Simulation summary

| Compound | Space group | System | Functional | Remark | Result |
|---|---|---|---|---|---|
| alpha-OSn | P4/nmm | H$_{\mathrm{i}}$–H$_{\mathrm{i}}$ pair, defect charge of +2 | DFT-r2SCAN | such values missed their lab check, which had only other elements | initial-state Sn 3d binding-energy shift from the perfect crystal (one atom 4.5 Å from the defect's centre, the lower in value of 2 sorts there) 0.40 eV; initial-state Sn 3d binding-energy shift from the perfect crystal (one atom 4.5 Å from the defect's centre, the higher in value of 2 sorts there) 0.56 eV; initial-state Sn 3d binding-energy shift from the perfect crystal (one atom 4.7 Å from the defect's centre) 0.47 eV |
| rutile O$_{2}$Sn | P4$_{2}$/mnm | Al$_{\mathrm{Sn}}$–Nb$_{\mathrm{Sn}}$ pair, defect charge of 0 | DFT-r2SCAN | such values missed their lab check, which had only other elements | initial-state Sn 3d binding-energy shift from the perfect crystal (one atom 4.5 Å from the defect's centre) -0.02 eV; initial-state Sn 3d binding-energy shift from the perfect crystal (one atom 4.6 Å from the defect's centre) -0.09 eV; initial-state Sn 3d binding-energy shift from the perfect crystal (one atom 4.9 Å from the defect's centre) 0.14 eV |